Simulation summary

At the HISS level, a W_{i} center in m-hafnium oxide (M_tot = 1 μ_B at q = +3, M_tot = 0 μ_B at q = +2) (remark: the host also self-traps holes; such values missed their lab check) shows a vertical photoluminescence energy for hole capture at charge +2 of 2.91 eV and a vertical photoionization energy for hole emission from charge state +3 of 4.74 eV.
According to HISS, a N_{O} center in α-alumina in R-3c, #167 (M_tot = 1 μ_B at q = +4, M_tot = 0 μ_B at q = +3) (remark: it has rearranged away from the named sites; the same atoms are lower as another defect; an unsure charge correction; such values missed their lab check) has an E_em for electron capture at q = +4 (vertical, if radiative) of 6.63 eV and a vertical photoionization energy for hole emission from charge state +4 of 2.81 eV.